Simulation summary

Calculations on a (010)-cut slab of K2N2Cl (~8 Å thick, indexed on the ordered crystal's axes, outermost K replaced by Cs) with optB86b-vdW yield a work function of 1.60 eV.
With HSE03, we obtain for a (100)-oriented surface of tetragonal Y2HfP3 in I4/mmm, no. 139 (11.6 Å thin film) a density of states within about 0.2 eV of the Fermi level of 0.284 states/eV per atom.
Calculations on a (001)-oriented surface of tetragonal La4Y4Sc in I4/mmm, no. 139 (7.6 Å thin film) with r²SCAN+SOC (remark: doubtful: it includes the strain energy of another functional's geometry) yield a surface energy of 0.89 J/m2.
With r²SCAN+D3(BJ)-ATM, we obtain for a silicon dopant on a tin site (Si_Sn) in tetragonal Rh2In2Sn in P4/mbm, no. 127 (1/6 substitution) a substitution energy of -0.08 eV.
With r²SCAN+D3(BJ), we obtain for trigonal Cu2SnP2 in P-3m1, no. 164 a theoretical band gap of 0.00 eV.
With DFT-r2SCAN, we obtain for a palladium dopant on a tantalum site (Pd_Ta) in orthorhombic Ta2O5 in Cmmm, no. 65 (1/8 substitution) a net spin moment of the cell of 1 μB and a largest spin moment on one atom of 0.282 μB.
Calculations on a (11-20)-oriented surface of trigonal Li2TiN2 in P-3m1, no. 164 (7.6 Å thin film) with GAM yield a surface energy of 1.33 J/m2.
With DFT-HSE06, we obtain for a (101)-oriented surface of tetragonal Y5PtAu4 in P4/mmm, no. 123 (6.9 Å thin film) a work function of 3.29 eV.